First-principles data

r2SCAN+U gives CuTi3V2(PO4)6 (P1) an electron DOS mass mde of 9.9 m_e, a conduction band effective density of states Nc at room temperature of 7.8e+20 cm^-3, an energy offset of the next same-spin conduction band of 0.35 eV, an E_CBM(opposite spin) − E_CBM of 0.49 eV, a valence-band density-of-states effective mass of 14 m_e and a valence band effective density of states Nv at room temperature of 1.3e+21 cm^-3.